First-principles data

At the HSE06 on r2SCAN geometries level, a Ga atom (bonded to 4 O at 1.80 to 1.88 Å) in amorphous InGaZnO4 of low density (5.53 g/cm³) (defect-free, quenched sample 1) (remark: such values missed their lab check; a learned potential made the glass) shows a nuclear quadrupole coupling constant C_Q of ⁷¹Ga of -10.9 MHz. According to r²SCAN, an O atom (bonded to 4 In; to 3 In without the defect; 3.24 Å from the defect) at interstitial H (charge -1; as H on metal; nearest metals Zn at 1.6 Å, In at 1.9 Å, Zn at 2.4 Å, Zn at 2.7 Å and In at 2.8 Å) in amorphous InZnO_x (In/Zn = 1/1) (remark: such values missed their lab check; a learned potential made the glass; usually not the lowest form at this charge) has a ¹⁷O quadrupole coupling constant (C_Q) of 3.65 MHz and a η (EFG) of 0.48. At the non-spin-polarized r2SCAN+rVV10//rev-vdW-DF2 level, cleavage of adsorbed CH2OH into adsorbed HCHO and H on NbSi2(10-12) (remark: the same calculation in rev-vdW-DF2 missed its lab check; these minima needn't be the lowest) shows a forward energy barrier measured from the nearest reactant-side minimum along the reaction path of 0.894 eV and a reverse barrier height measured from the first local minimum past the saddle point of 0.805 eV. According to DD-r2SCAN, As on C's site next to N on C's site in C (Fd-3m) (in its lowest form at each charge) has a V_rel (q = 0) of 12.3 Å^3, a lowest (most negative or least positive) strain derivative of the formation energy among defect orientations, (001) biaxial tension, q = 0 of -790 meV/%, an upper bound over defect orientations of the formation energy change per unit tensile biaxial strain in the (001) plane, defect charge 0 of -351 meV/%, a rate of change of the formation energy with uniaxial-stress tensile strain along [110], q = 0, lowest value over orientations of -516 meV/% and a rate of change of the formation energy with uniaxial-stress tensile strain along [110], q = 0, highest value over orientations of -90 meV/%. According to r2SCAN-D4//ωB97X-D3(BJ), the gas-phase dissociative ionization e⁻ + Si2Me6 → SiMe2(SiMe3) + CH3⁺ + 2 e⁻ (remark: not checked against measurements) has a thermochemical threshold at 0 K of 13.57 eV. According to ωB97M-V//ωB97X-D3(BJ), the gas-phase ion-pair dissociation e⁻ + CrO2Br → CrO2⁺ + Br⁻ + e⁻ (remark: not checked against measurements) has a thermochemical threshold at 0 K of 9.40 eV. According to r²SCAN, H_i in a-Ga-Zn-O (Ga:Zn = 5:1) (mean over sites) (remark: a learned potential made the glass; not checked against measurements; some of its traps are shallow in r2SCAN, and may ionise in a larger cell) has a ΔE(hydride → OH beside 2 trapped e⁻, q = -1) of -0.07 eV. At the B3LYP-D4/C-PCM with no outer waters level, aqueous [Ga(C2H6O7P2)(OH)(H2O)3] (octahedral, singlet, ligand bound by 2 phosphoryl O, protonated at alcohol O and phosphoryl O ×2; ligand, in any protonation state: 1-hydroxyethane-1,1-diphosphonate) shows a shortest bond length from Ga to the ligand's phosphoryl O of 1.963 Å, a longest bond length from Ga to the ligand's phosphoryl O of 1.981 Å, a bond length R(Ga–OH) of 1.901 Å, a shortest Ga–OH2 bond length of 2.054 Å and a longest Ga–O(aqua) distance of 2.075 Å. At the ωB97M-V//ωB97X-D3(BJ) level, gaseous HSCH2CH2SH (name: 1,2-ethanedithiol) shows a S 3p contribution to the orbital from which the electron is removed in vertical ionisation of 89 %, a C 2p contribution to the orbital from which the electron is removed in vertical ionisation of 5 %, a H 1s contribution to the orbital from which the electron is removed in vertical ionisation of 4 % and a r_rms of the orbital vacated on vertical ionisation of 2.1 Å. According to RPBE//rev-vdW-DF2, the reaction Al(CH3CH(CH3)O)(N(CH3)2)2* → Al(N(CH3)2)2* + CH3CH(CH3)O* on Al-terminated γ-TiAl(110) has a transition-state energy relative to the adsorbed reactant of 0.64 eV and a TS energy vs. gas-phase reactant of -0.64 eV. At the scalar-relativistic ωB97M-V level, the Ti–Cu pair (neutral atoms, isolated) (lowest electronic state found, head-on collision, by centre-of-mass energy) (remark: not checked against measurements) shows a distance of closest approach r0 at E = 1000 eV of 0.516 Å and a distance of closest approach r0 at E = 3000 eV of 0.3541 Å. According to TASK, a Si dangling bond (backed by three Si, a centre of the Pb family) near the interface of SiO2/Si(110) (0.8 Å into the Si from interface 2) (remark: one site in one model; shallow levels aren't counted) has a charge state stable for all Fermi levels in the Si band gap of 0.00 e. At the ωB97X-D3(BJ) level, gaseous Sb(NMe2)2 (name: bis(dimethylamido)antimony) shows a zero-point vibrational energy (ZPVE) of 4.461 eV. At the optB88-vdW//rev-vdW-DF2 level, the reaction OSiO* → SiO* + O* on Ru(10-15) (remark: not checked against measurements) shows a reaction energy relative to isolated adsorbed species, without coadsorbate interactions of -0.26 eV. At the PW6B95-D3(BJ)//ωB97X-D3(BJ) level, gaseous Co(NH2NH)Cp shows an energy of the quartet relative to the doublet of 22.4 kJ/mol. At the r2SCAN + Landauer transport level, the bcc Ta(110) / Al-terminated θ-CuAl2(110) junction (listed from the bottom up, matched at 10:4 surface cells, strained by up to 1.4%, each crystal's close-packed rows turned from the last one's by 3°) (remark: this method missed its lab check on sharp joins of pure metals; an idealized interface; may not be converged; a lower structure may exist) shows an areal resistance of 1.23 fΩ m², an average electron reflection coefficient, incident from the bottom Ta of 71.6 %, a mean reflection probability, electrons incident from upper CuAl2 of 46.3 % and a ballistic Landauer conductance per unit area of 0.4790 ×10¹⁵ S/m². According to transition-state theory on r2SCAN+rVV10, the reaction Mo(CO)6 → Mo(CO)5* + CO* at a full inhibitor layer of (dimethylamino)trimethylsilane (bound by SiMe3(NMe2) → SiC5H14N* + ½ H2; 2.0 per nm²), less one molecule per cell, on bare W(110) surface (1.48 nm² cell, gas at 10 Pa) (remark: not checked against measurements; an upper limit; other bonds change too; with estimated vibrations) has a common logarithm of the net per-site reaction rate in s⁻¹ at 150 °C, competition from other reactions ignored of 4.2, a common logarithm of the net per-site reaction rate in s⁻¹ at 250 °C, competition from other reactions ignored of 4.2 and a common logarithm of the net per-site reaction rate in s⁻¹ at 350 °C, competition from other reactions ignored of 4.1. At the rev-vdW-DF2 level, the reaction SiN(C(CH3)(NCH3))(CH3)* → Me-amd* + Si* on Ni/Si-terminated NiSi(111) (Me-amd: N,N'-dimethylacetamidinate) (remark: this method missed its lab check; the surface itself rearranges) shows a transition-state energy relative to the adsorbed reactant of 0.66 eV. According to rev-vdW-DF2, an ordered monolayer of the phosphonic acid C12H27O3P (R-PO(OH)2 → RPO3H* + ½ H2, R = dodecyl) on pristine Mo(110) (remark: this kind of calculation missed its lab check) has a SAM packing density with the lowest energy per adsorbate (3.58 vs 4.09 vs 4.77) of 4.77 molecules/nm². At the HISS level, Cu on Hf's site in monoclinic HfO2 (P21/c) (net spin 2 μB at charge +1 and 1 μB at charge 0) (remark: the same atoms are lower as another defect; the spin is unsure; the host also self-traps holes; such values missed their lab check) shows a vertical hole photoionization energy of the defect in charge state +1 of 2.04 eV. According to LAK on r2SCAN geometries, InGaZnO4:F (R3m, 2.78% substitution on the O site, [F] = 1.4×10²¹ cm⁻³) (crystal with Ga and Zn in separate layers, periodic array of neutral dopants, site beside 1 Ga and 3 Zn, at the undoped r2SCAN lattice, site symmetry m, no spin-orbit coupling) (remark: not checked against measurements; another form is close in energy, and other methods may prefer it) has a VBM shift upon doping, with host-core alignment of -0.110 eV, a remaining spectral weight at the top of the valence band of 86 %, a F character at the top of the valence band of 0.4 %, a host-core-aligned shift of the conduction band minimum (CBM) with doping of -0.075 eV, a Bloch character retained by the conduction band edge of 99 % and a F character of the CBM of 0.4 %. According to ωB97M-V//ωB97X-D3(BJ), gaseous CoH2Cl⁺ (rearranged, cation of: chlorodihydridocobalt) has a lowest-energy spin multiplicity of 4. According to r2SCAN+rVV10, an unsupported (100) nanosheet comprising 6 cationic layers of orthorhombic Pca21-Hf0.5Zr0.5O2 (polar axis c, Hf and Zr in alternate planes, at -3% biaxial strain, bare) (remark: not checked against measurements; the k-mesh can miss a band edge) has an electron affinity (EA) based on the bulk conduction band edge, on the face with positive polarisation charge of 3.42 eV and a bulk-referenced electron affinity (negative polarization face) of 3.60 eV. At the r2SCAN-D4//ωB97X-D3(BJ) level, the gas-phase dissociative ionization e⁻ + GeCl4(NH3) → GeCl3(NH3) + Cl⁺ + 2 e⁻ (remark: not checked against measurements) shows a thermochemical threshold at 0 K of 16.29 eV. At the ωB97M-V//ωB97X-D3(BJ) level, gaseous ReO2(OH) (name: hydroxodioxorhenium) (remark: not checked against measurements) shows a vertical ionization energy of 9.78 eV, an adiabatic ionization energy (AIE) of 9.58 eV, a vertical electron affinity of 1.28 eV and an adiabatic electron affinity (EA_a) of 1.88 eV. At the r²SCAN level, P21/c monoclinic ZrO2 with 12.5% Gd and 6.25% Ce cation-site substitution and 3.12% compensating O-site vacancies (stress-free, one quasi-random Zr26Gd4Ce2O62 cell) (remark: not checked against measurements) shows an average high-frequency dielectric constant ε∞ of 4.80. According to binary-encounter-Bethe (BEB) theory on Hartree-Fock orbitals with an ωB97M-V threshold, gaseous TaF5(NH3) (name: amminepentafluorotantalum) (remark: not checked against measurements; Hartree-Fock's electronic state may differ from DFT's) has a 200 eV total electron ionisation (EI) cross-section of 9.54 Å², a 500 eV total electron ionisation (EI) cross-section of 6.37 Å² and a 1000 eV total electron ionisation (EI) cross-section of 4.07 Å². At the B3LYP-D4/C-PCM with no outer waters level, aqueous-phase [Ir(NH3)2(H2O)4]3+ (octahedral, singlet) shows an iridium–ammonia bond length of 2.055 Å, a shortest Ir–OH2 bond length of 2.069 Å and a longest Ir–O(aqua) distance of 2.111 Å. At the HSE06 at r2SCAN's lattice level, the O_i–Ga_In center in bixbyite In2O3 (charge +2, C1 symmetry, local vibrational mode: the 2nd highest of 2, an asymmetric O-O-O stretch) (remark: its lab check passed, but had no case like this) shows a wave number within the harmonic approximation of 880 cm⁻¹. According to r2SCAN+rVV10, (Al + Ta)-doped rutile TiO2 (8-f.u. cell, Ti sites substituted with 1 Al and 1 Ta) (lowest arrangement found, (110) film clamped to the lattice of RuO2, space group Cm) (remark: not checked against measurements; for one orientation of the dopants) has a ΔE_strain relative to the unstrained structure of 86.4 meV per formula unit, a ½(σ11 + σ22) in the film plane (positive when tensile) of 6.3 GPa, an in-plane strain ε∥ applied via the basal lattice parameter (> 0 for tension) of -2.50 % and an in-plane strain imposed via lattice parameter c (positive = tensile) of 5.04 %. At the HSE level, free-standing 2H-MoTe2 monolayer with an adsorbed Hf atom (remark: the same atoms are lower as another defect; the spin is unsure; may be a broken-symmetry spin state; such sites, shapes and spins missed their lab check) shows a N_↑ − N_↓ (q = -1) of 5 μB. According to transition-state theory with Eckart tunneling on CCSD(T)//ωB97X-D3(BJ), the protonolysis reaction MoF6 + HN(CH3)2 → Mo(N(CH3)2)F5 + HF in the gas phase (remark: the same calculation in ωB97M-V missed its lab check on rates; its basis overbinds saddles with such heavy atoms, so the barrier is probably too low) has a log10 of the bimolecular rate constant in cm³/(molecule·s) at 100 °C (high-pressure limit) of -20.1, a log10 of the bimolecular rate constant in cm³/(molecule·s) at 200 °C (high-pressure limit) of -18.9, a log10 of the bimolecular rate constant in cm³/(molecule·s) at 300 °C (high-pressure limit) of -18.1 and a log10 of the bimolecular rate constant in cm³/(molecule·s) at 400 °C (high-pressure limit) of -17.5.